compound	symmetry	method	net moment [μB/atom]
VK2CsCl6	#146	r2SCAN+U+rVV10	0.20